Formula & Symmetry & Theory & Result \\
\hline
NH4Sn(HPO4)F & Pnma & r2SCAN+rVV10 shifted to the HSE06 gap & photon energy at which the direct absorption coefficient reaches 1 μm⁻¹ 4.04 eV; theoretical absorption onset energy minus bandgap 0.36 eV; photon energy at which the direct absorption coefficient reaches 10 μm⁻¹ 4.06 eV; direct contribution to the absorption coefficient at 589 nm 0.00 per μm; ideal solar cell efficiency for a 0.5 μm thick absorber with direct absorption only 0.0 % \\
Ba$_2$BiAmO$_6$ & C2/m & r²SCAN & ΔE$_{hull}$ 0.0 meV/atom; energy of cohesion 5.12 eV/atom; density 8.15 g/cm3; ΔE$_f$ with SOC -2.552 eV/atom \\
Nb$_5$CrRu$_{10}$B$_4$ & P4/m & r²SCAN & mean atoms-in-molecules (AIM) basin volume for Nb 12.7 Å3; mean atoms-in-molecules (AIM) basin volume for Cr 10.1 Å3; mean atoms-in-molecules (AIM) basin volume for Ru 15.8 Å3; mean atoms-in-molecules (AIM) basin volume for B 7.2 Å3 \\
La$_4$Mg$_3$Al & R-3m & r²SCAN & colour parameter L* 82; colour parameter a* -1; colour coordinate b* 1; chroma C* 1 \\
C$_4$H$_4$Br$_2$O$_2$ & Pbca & r2SCAN+rVV10 & valence-band separation E$_{v1}$ − E$_{v2}$ 0.00 eV \\
AuTeCl$_7$ & P-1 & r2SCAN+rVV10 & occupied Cl 3p band center relative to the valence band maximum -2.03 eV \\
Ba$_2$Sr$_3$In$_5$Sn & P-6m2 & r²SCAN & nearest-neighbour In–In distance 2.96 angstrom; Sr–In nearest-neighbor distance 3.33 angstrom; Sr–Sn nearest-neighbor distance 3.59 angstrom; Ba–In nearest-neighbor distance 3.76 angstrom \\
Sr4AuIn & C2/c & r²SCAN & N_4d(E$_F$) of Sr in states/(eV·Sr atom) 0.68; N_5d(E$_F$) of Au in states/(eV·Au atom) 0.029; N_5s(E$_F$) of In in states/(eV·In atom) 0.034; N_5p(E$_F$) of In in states/(eV·In atom) 1.18 \\